| formula | space group | functional | remark | ΔEf [eV atom⁻¹] | observed |
|---|---|---|---|---|---|
| reidite (ZrSiO₄) | I4₁/a, tetragonal | LDA | doubtful: it includes the strain energy of another functional's geometry | -3.60 | ZrSiO4 (phase not stated): formation enthalpy -2033.4 kJ/mol (298 K) |